Simulation summary

Crystal	System	Functional	Remark	Result
gas-phase reaction Li(nacnac) → Li + nacnac	nacnac: N,N'-dimethyl-2,4-pentanediiminato	a collision-limit estimate on r2SCAN-D4//PBE0-D3(BJ)	not checked against measurements	log10 of an upper bound on the high-pressure rate constant in s⁻¹ (200 °C) -23.7; log10 of an upper bound on the high-pressure rate constant in s⁻¹ (300 °C) -16.5; log10 of an upper bound on the high-pressure rate constant in s⁻¹ (400 °C) -11.5
otherwise clean silicon (001)-(2×1) surface	reaction BH2* → BH* + H* (decomposition of an adsorbed fragment; the group's H moves to a surface Si atom that is three or more bonds from its site, and its B atom bonds to a surface Si atom that is two bonds from its site) at the two atoms of one dimer (Si-BH2 and Si-H), cell cross-section 2.36 nm² parallel to the surface	r2SCAN+rVV10	a bare dimer is flat rather than buckled in some state; the surface rearranged as it relaxed	length of the new H-Si bond in the product 1.49 Å; length of the new B-Si bond in the product 2.00 Å
amorphous multicomponent oxide with In, Ga and Zn cations in a mole ratio of 5:1:6	O atom (bonded to 4 In; 3.22 Å from the defect) at interstitial H (charge -1; as H on metal; nearest metals Zn at 1.7 Å, Zn at 1.7 Å, Zn at 1.8 Å, In at 2.9 Å and Zn at 3.3 Å)	DFT-r2SCAN	not checked against measurements; a learned potential made the glass; usually not the lowest form at this charge; includes a lasting rearrangement of the glass; without the cell's charged background, about 0.2 eV higher per unit of positive charge; with the core hole its sign may differ	initial-state O 1s binding-energy shift (relative to its element's mean in the defect-free film) -0.05 eV; initial-state O 1s binding-energy shift (relative to the same atom without the defect) -0.04 eV
clean Mo(110) surface	C atom (in C6H5S; bonded to 2 C and S, and to Mo of the surface) of reacted PhSH (split into C6H5S (on Mo) and H (on Mo)), adsorbed at a surface density of 0.89 × 10¹⁴ per cm²	PBEsol ΔSCF on r2SCAN+rVV10 geometries	its lab check passed, but had no case like this; other products may be lower	core-level C 1s binding energy (from the Fermi level, calibrated to one measured line) 284.63 eV
elementary step CH2CH(O)CH2NC* → CH2CHCH2NC* + O* on the Ni-terminated (100) surface of δ-Ni2Si (axes b < a < c)	-	rev-vdW-DF2	not checked against measurements	reaction energy (each species adsorbed separately) -0.75 eV
2×1-reconstructed Si(001), otherwise H-terminated	reaction SiH2CH3* + H* → SiH2* + CH4(g) (elimination from an adsorbed fragment; the group's CH3 leaves with the other site's H) at neighbouring atoms of two dimers in one row (Ge-SiH2CH3 and Ge-H), cell cross-section 2.36 nm² parallel to the surface	r2SCAN+rVV10	-	zero-point correction to the activation barrier -0.06 eV
amorphous oxide of In and Zn in the atomic ratio 1:2	O atom (bonded to 1 In and 3 Zn at 1.96 to 2.30 Å), undefected host, quenched structure no. 2	LAK on r2SCAN geometries	such values missed their lab check; a learned potential made the glass	quadrupole coupling C_Q of ¹⁷O 4.48 MHz
gaseous Co(tBu-dad)	name: (1,4-di-tert-butyl-1,4-diazabutadiene)cobalt	binary-encounter-Bethe (BEB) theory on Hartree-Fock orbitals with an ωB97M-V threshold	not checked against measurements; its ionization threshold is unsure; Hartree-Fock's electronic state may differ from DFT's; a ground state's spin is unsure	total electron-impact ionization cross section at 8 eV 1.11 Å²; total electron-impact ionization cross section at 10 eV 2.06 Å²; total electron-impact ionization cross section at 12 eV 2.95 Å²; total electron-impact ionization cross section at 15 eV 5.24 Å²; total electron-impact ionization cross section at 20 eV 11.4 Å²; total electron-impact ionization cross section at 30 eV 20.8 Å²
borophosphosilicate glass (Si28B6P4O75, B:P:Si = 3:2:14)	one NH3 molecule, most stable site in a single supercell, center 2.18 Å from the nearest unperturbed host atom, shortest guest–host distance d(N–B) = 1.67 Å, static	r2SCAN+rVV10	the glass is a bond-switching model	harmonic wavenumber of the guest with the glass held still (7th highest mode) 840 cm-1; harmonic wavenumber of the guest with the glass held still (8th highest mode) 830 cm-1; harmonic wavenumber of the guest with the glass held still (9th highest mode) 450 cm-1; harmonic wavenumber of the guest with the glass held still (10th highest mode) 240 cm-1; harmonic wavenumber of the guest with the glass held still (11th highest mode) 220 cm-1; harmonic wavenumber of the guest with the glass held still (12th highest mode) 170 cm-1
pristine Co(0001) compared to a-SiO2 with a surface OH density of 4.1 per nm²	initial uptake of HfCl4 with no inhibitor, precursor pressure at the surface 10 Pa	transition-state theory on rev-vdW-DF2//r2SCAN+rVV10 (no better than guessing on published processes)	this method missed its lab check on sticking probabilities; first steps on ideal surfaces, not a film's selectivity; one patch of a glass that a learned potential made; the limits are for a further step that takes 1 s or no time; the slab has a lower form; this approach missed its lab check on selectivity; uptake on Co(0001) may be too high	lower limit of log10 of the uptake rate on Co(0001) over that on SiO2 (350 °C) -1.3; upper limit of log10 of the uptake rate on Co(0001) over that on SiO2 (350 °C) 1.0
Si-C bond-breaking step in wet etching of low-k SiCOH (modeled by the SiF3-CH3 cluster) by aqueous HF2⁻	associative attack at 1 molar etchant, with 2 more water molecules included explicitly	r2SCAN-D4/SMD//B3LYP-D4	this method missed its lab check; the change with temperature is unreliable	log10 of the Eyring rate per bond in s⁻¹ (80 °C, 1 mol/L of etchant) -3.7
amorphous oxide of Ga and Zn in the atomic ratio 5:1	Ga atom (bonded to 5 O; 3.11 Å from the defect) at interstitial H (charge -1; as a hydroxyl; nearest metals Ga at 2.3 Å, Zn at 2.8 Å, Ga at 3.0 Å, Ga at 3.1 Å and Ga at 3.1 Å)	HSE06 on r2SCAN geometries	such values missed their lab check; a learned potential made the glass; metals trap two of the electrons, and in HSE06 such forms are almost never as stable as charge +1; the sign means little, as η is near 1	quadrupole coupling C_Q of ⁷¹Ga 14.0 MHz
Cu2O(100) with 5.6 bridging OH per 100 Å² (model for the native oxide on copper)	reaction C4H10O3P* + H2 → BuPO3H2 + H* at a full inhibitor layer of butylphosphonic acid (bound by BuPO3H2 + OH* → PC4H10O3* + H2O; 5.6 per nm²), cell footprint 1.43 nm²	optB88-vdW//r2SCAN+rVV10	r2SCAN+rVV10 missed its lab check on layers' densities and losses	reaction energy (from the separated reactants to the adsorbed products) 0.57 eV; reaction energy (from the separated reactants to the separated products) 1.61 eV; desorption energy of the gaseous product 1.04 eV
a-InGaZnO4 model prepared by cooling at 270 K/ps	In atom (bonded to 6 O at 2.06 to 2.38 Å), undefected host, quenched structure no. 1	r2SCAN with semicore states	such values missed their lab check, which had only other elements; a learned potential made the glass	quadrupole coupling C_Q of ¹¹⁵In -197 MHz
CHCHCHCHCHO adsorbate on Ru(0001)	-	rev-vdW-DF2	this method missed its lab check	formation energy (against CH4(g), H2O(g) and H2(g)) 3.88 eV
clean (-111) facet of m-HfO2	ligand transfer O* + PCl3 → O-PCl2* + Cl*, which hands Cl to a top Hf atom (originally bonded to 6 O), simulation cell with a 1.31 nm² cross-section parallel to the surface	r2SCAN+rVV10	the ligand ends on another atom	Cl-Hf distance in the product between the atoms that were meant to bond 5.44 Å; length of the new P-O bond in the product 1.57 Å